DFT results

Within DFT-HSE06, TaPd (P4/nmm) (+1.6% uniaxial strain along [100], other dimensions held) is found to have a lowest optical phonon frequency at Γ (imaginary shown as negative) of 133.7 cm⁻¹.

InAgSe<sub>2</sub>O<sub>8</sub> (C2/m) was studied in MACE-MPA-0 (machine-learned potential), where its lowest optical phonon frequency at Γ (imaginary shown as negative) equals 25.63 cm⁻¹.

Within HSE03, AuMnSc<sub>2</sub>C (P4/mmm) (at 4 GPa) (remark: not the ground state) is found to have a lowest optical phonon frequency at Γ (imaginary shown as negative) of 86.70 cm⁻¹.

CdHg<sub>4</sub>S<sub>5</sub> (I-4m2) was studied in DFT-PBEsol, where its lowest optical phonon frequency at Γ (imaginary shown as negative) equals 24.55 cm⁻¹.